formula & system & theory & d_As-Ga (new bond, final state) [Å] & d_H-As (new bond, final state) [Å] \\
\hline
clean GaAs(001)-β2(2×4) & reaction AsH2C(CH3)3(g) → AsHC(CH3)3* + H* (dissociative adsorption; AsHC(CH3)3 goes to the Ga atom and H to the As atom) at a threefold atom at the trench's edge and the dimer atom that it bears (bare Ga and bare As), 2.55 nm² cell & r2SCAN+rVV10 & 2.45 & 1.51 \\